Calculated properties

With harmonic transition-state theory on RPBE//rev-vdW-DF2, we obtain for CH3CH(CH3)OH* → CH3CH(CH2)OH* + H* on Ir(111) already carrying 11.6 × 10¹⁴ F adatoms/cm² (in-plane cell area 1.03 nm²) (remark: may be too fast, as any rise to the separated fragments isn't counted) a log10(kf/s⁻¹) at 200 °C of 6.4, a log10(kf/s⁻¹) at 300 °C of 7.5 and a log10(kf/s⁻¹) at 400 °C of 8.2. Calculations on the reaction Al(Me-amd)(CH3)* → Al(CH3)* + Me-amd* on Al-terminated θ-CuAl2(001) (Me-amd: N,N'-dimethylacetamidinate) with harmonic transition-state theory on rev-vdW-DF2 (remark: this method missed its lab check on barriers) yield a log10(kf/s⁻¹) at 200 °C of 7.9, a log10(kf/s⁻¹) at 300 °C of 9.0, a log10(kf/s⁻¹) at 400 °C of 9.8 and a log10 of the reverse rate constant in s⁻¹ at 300 °C, per site at unit coverages of 9.4. With harmonic transition-state theory on rev-vdW-DF2, we obtain for the reaction Al(C2H5)(Cp)* → Al(C2H5)* + (Cp)* on Al/Co-terminated CoAl(110) (remark: this method missed its lab check on barriers) a log10(kf/s⁻¹) at 200 °C of 8.6, a log10(kf/s⁻¹) at 300 °C of 9.5, a log10(kf/s⁻¹) at 400 °C of 10.1 and a log10 of the reverse rate constant in s⁻¹ at 300 °C, per site at unit coverages of 10.1. With harmonic transition-state theory on RPBE//rev-vdW-DF2, we obtain for the reaction HiPr-amd* → iPr-amd* + H* on Cu(111) (HiPr-amd: N,N'-diisopropylacetamidine, iPr-amd: N,N'-diisopropylacetamidinate) (remark: the reactant is unbound in this method, so this means little) a log10(kf/s⁻¹) at 200 °C of 0.4, a log10(kf/s⁻¹) at 300 °C of 2.6 and a log10(kf/s⁻¹) at 400 °C of 4.1. With harmonic transition-state theory on RPBE//rev-vdW-DF2, we obtain for the dissociation of adsorbed SiH4 into adsorbed SiH3 and H on O-covered, Si-terminated tetragonal MoSi2(112) (12.1 O nm⁻²) (in-plane cell area 1.24 nm²) (remark: the surface itself rearranges; the layer has a lower arrangement that the search missed; the barrier may be too high, as the path starts above the reactants' lowest state; the layer rearranges into a higher form than its reference, and a lower one may exist; may include a further rebuilding of the surface) a log10(kf/s⁻¹) at 200 °C of 0.7, a log10(kf/s⁻¹) at 300 °C of 2.7, a log10(kf/s⁻¹) at 400 °C of 4.1 and a log10 of the reverse rate constant in s⁻¹ at 300 °C, per site at unit coverages of 5.4. Calculations on the elementary step CH3C(CH2)CHC(CH3)CH2O* + O* → CH3C(CH)CHC(CH3)CH2O* + OH* on Ru(10-11) with harmonic transition-state theory on RPBE//rev-vdW-DF2 yield a base-10 logarithm of the per-site forward rate constant in s⁻¹ at 200 °C and unit coverages of 0.4, a base-10 logarithm of the per-site forward rate constant in s⁻¹ at 300 °C and unit coverages of 2.7, a base-10 logarithm of the per-site forward rate constant in s⁻¹ at 400 °C and unit coverages of 4.3 and a log10 of the reverse rate constant in s⁻¹ at 300 °C, per site at unit coverages of 3.8. With harmonic transition-state theory on optB88-vdW//rev-vdW-DF2, we obtain for N2H4* dissociation to 2 NH2* on the Mo(110) surface covered with 7.1 NH per nm² (in-plane cell area 1.12 nm²) (remark: the same calculation in rev-vdW-DF2 missed its lab check on clean surfaces' barriers; the layer has a lower arrangement that the search missed; the search may have missed a lower arrangement of the layer) a log10(kf/s⁻¹) at 200 °C of 11.7, a log10(kf/s⁻¹) at 300 °C of 12.0, a log10(kf/s⁻¹) at 400 °C of 12.3 and a log10 of the reverse rate constant in s⁻¹ at 300 °C, per site at unit coverages of -14.1. Calculations on the formation of HCO* and H* from HCHO* on the Mo/N-terminated β-Mo2N(001) slab with harmonic transition-state theory on RPBE//rev-vdW-DF2 yield a log10(kf/s⁻¹) at 200 °C of 9.6, a log10(kf/s⁻¹) at 300 °C of 10.2, a log10(kf/s⁻¹) at 400 °C of 10.7, a log10 of the reverse rate constant in s⁻¹ at 300 °C, per site at unit coverages of 8.5 and a log10 of the reaction probability per incident gas molecule at 300 °C of 0.0. Calculations on the reaction SiIOC(CH3)(CHC(CH3)(O))* → acac* + SiI* on Ru/Si-terminated CsCl-type RuSi(110) (acac: acetylacetonate) with harmonic transition-state theory on optB88-vdW//rev-vdW-DF2 (remark: the same calculation in rev-vdW-DF2 missed its lab check on barriers) yield a log10(kf/s⁻¹) at 200 °C of 6.0, a log10(kf/s⁻¹) at 300 °C of 7.0, a log10(kf/s⁻¹) at 400 °C of 7.7 and a log10 of the reverse rate constant in s⁻¹ at 300 °C, per site at unit coverages of 11.5. With harmonic transition-state theory on RPBE//rev-vdW-DF2, we obtain for the elementary step CCHCHC(C)O* + * → CHCHC* + CCO* on Rh(211) a log10(kf/s⁻¹) at 200 °C of 4.9, a log10(kf/s⁻¹) at 300 °C of 6.5, a log10(kf/s⁻¹) at 400 °C of 7.6 and a log10 of the reverse rate constant in s⁻¹ at 300 °C, per site at unit coverages of 2.2. With harmonic transition-state theory on RPBE//rev-vdW-DF2, we obtain for the reaction TiHNCl* → TiHN* + Cl* on N/Ti-terminated TiN(100) a log10(kf/s⁻¹) at 200 °C of -1.3, a log10(kf/s⁻¹) at 300 °C of 1.1, a log10(kf/s⁻¹) at 400 °C of 2.9 and a log10 of the reverse rate constant in s⁻¹ at 300 °C, per site at unit coverages of 11.2. With harmonic transition-state theory on RPBE//rev-vdW-DF2, we obtain for the reaction Al(CH2CHCH2)(N(CH3)2)* → Al(N(CH3)2)* + CH2CHCH2* on Al/Ir-terminated IrAl(110) a log10(kf/s⁻¹) at 200 °C of 11.3, a log10(kf/s⁻¹) at 300 °C of 11.8, a log10(kf/s⁻¹) at 400 °C of 12.2 and a log10 of the reverse rate constant in s⁻¹ at 300 °C, per site at unit coverages of 4.2. Calculations on the reaction Ti(N(CH3)2)2* → Ti(N(CH3)2)* + N(CH3)2* on Si/Ti-terminated Ti5Si3(0001) with harmonic transition-state theory on optB88-vdW//rev-vdW-DF2 (remark: the same calculation in rev-vdW-DF2 missed its lab check on barriers; the program warned about an electronic state) yield a log10(kf/s⁻¹) at 200 °C of 5.7, a log10(kf/s⁻¹) at 300 °C of 6.9, a log10(kf/s⁻¹) at 400 °C of 7.8 and a log10 of the reverse rate constant in s⁻¹ at 300 °C, per site at unit coverages of 8.1. With harmonic transition-state theory on optB88-vdW//rev-vdW-DF2, we obtain for CH3CH2CH2CH3(a) → CH3CH2CH2CH2(a) + H(a) on RhAl(110)-Al/Rh (remark: the same calculation in rev-vdW-DF2 missed its lab check on barriers) a log10(kf/s⁻¹) at 200 °C of 3.2, a log10(kf/s⁻¹) at 300 °C of 4.8, a log10(kf/s⁻¹) at 400 °C of 6.0, a log10 of the reverse rate constant in s⁻¹ at 300 °C, per site at unit coverages of 7.8 and a log10 of the reaction probability per incident gas molecule at 300 °C of -6.2. Calculations on the reaction SiF3CH3(a) → SiF2CH3(a) + F(a) on PtSi(011), Si termination, b < a < c axis convention with harmonic transition-state theory on rev-vdW-DF2 (remark: this method missed its lab check on barriers) yield a log10(kf/s⁻¹) at 200 °C of 1.6, a log10(kf/s⁻¹) at 300 °C of 3.4, a log10(kf/s⁻¹) at 400 °C of 4.7, a log10 of the reverse rate constant in s⁻¹ at 300 °C, per site at unit coverages of -4.2 and a log10 of the reaction probability per incident gas molecule at 300 °C of -9.8. With harmonic transition-state theory on r²SCAN+rVV10//rev-vdW-DF2, we obtain for scission of CH2CH(O)CH2NC* into CH2CHCH2NC* and O* on the (100) face of the δ phase of Ni2Si terminated by Ni (axes b < a < c) (remark: the same calculation in rev-vdW-DF2 missed its lab check on barriers) a log10(kf/s⁻¹) at 200 °C of 7.9, a log10(kf/s⁻¹) at 300 °C of 8.9, a log10(kf/s⁻¹) at 400 °C of 9.5 and a log10 of the reverse rate constant in s⁻¹ at 300 °C, per site at unit coverages of 1.0. With harmonic transition-state theory on optB88-vdW//rev-vdW-DF2, we obtain for the reaction (Cp)* → cyclo[CCHCHCHCH]* + H* on N-terminated ε-TaN(10-11) (remark: the same calculation in rev-vdW-DF2 missed its lab check on barriers) a log10(kf/s⁻¹) at 200 °C of 6.1, a log10(kf/s⁻¹) at 300 °C of 7.3, a log10(kf/s⁻¹) at 400 °C of 8.2 and a log10 of the reverse rate constant in s⁻¹ at 300 °C, per site at unit coverages of 0.2. Calculations on the elementary step CH2NH2* + * → CH2* + NH2* on Si-terminated TiSi2(111) in the C54 phase with harmonic transition-state theory on r²SCAN+rVV10//rev-vdW-DF2 (remark: the same calculation in rev-vdW-DF2 missed its lab check on barriers) yield a log10(kf/s⁻¹) at 200 °C of 0.8, a log10(kf/s⁻¹) at 300 °C of 3.0, a log10(kf/s⁻¹) at 400 °C of 4.6 and a log10 of the reverse rate constant in s⁻¹ at 300 °C, per site at unit coverages of -3.3. Calculations on SiH3F(a) → SiH2F(a) + H(a) on NiSi(111)-Ni/Si with harmonic transition-state theory on RPBE//rev-vdW-DF2 (remark: no saddle was found on the path; the reactant is unbound in this method, so this means little) yield a log10(kf/s⁻¹) at 200 °C of 10.2, a log10(kf/s⁻¹) at 300 °C of 10.6 and a log10(kf/s⁻¹) at 400 °C of 11.0. Calculations on H atom transfer from adsorbed SiHI2 to the Si-terminated (112) surface of tetragonal WSi2, leaving SiI2* with harmonic transition-state theory on RPBE//rev-vdW-DF2 (remark: no saddle, as the path falls straight to the products) yield a log10(kf/s⁻¹) at 200 °C of 7.1, a log10(kf/s⁻¹) at 300 °C of 8.0 and a log10(kf/s⁻¹) at 400 °C of 8.6. With harmonic transition-state theory on rev-vdW-DF2, we obtain for CH3CHCH(a) → CH2CHCH(a) + H(a) on CoSi2(110)-Co/Si (remark: this method missed its lab check on barriers) a log10(kf/s⁻¹) at 200 °C of 4.2, a log10(kf/s⁻¹) at 300 °C of 5.6, a log10(kf/s⁻¹) at 400 °C of 6.6 and a log10 of the reverse rate constant in s⁻¹ at 300 °C, per site at unit coverages of 6.0. Calculations on the reaction of adsorbed NH with adsorbed O to form adsorbed OH and adsorbed N on nickel (111) with harmonic transition-state theory on optB88-vdW//rev-vdW-DF2 (remark: the same calculation in rev-vdW-DF2 missed its lab check on barriers) yield a base-10 logarithm of the per-site forward rate constant in s⁻¹ at 200 °C and unit coverages of -2.5, a base-10 logarithm of the per-site forward rate constant in s⁻¹ at 300 °C and unit coverages of 0.2, a base-10 logarithm of the per-site forward rate constant in s⁻¹ at 400 °C and unit coverages of 2.2 and a log10 of the reverse rate constant in s⁻¹ at 300 °C, per site at unit coverages of 4.3. Calculations on the reaction CHNH2* → CHNH* + H* on Si-terminated ZrSi2(021) (axes c < a < b) with harmonic transition-state theory on rev-vdW-DF2 (remark: this method missed its lab check on barriers) yield a log10(kf/s⁻¹) at 200 °C of 6.2, a log10(kf/s⁻¹) at 300 °C of 7.4, a log10(kf/s⁻¹) at 400 °C of 8.2 and a log10 of the reverse rate constant in s⁻¹ at 300 °C, per site at unit coverages of 3.7.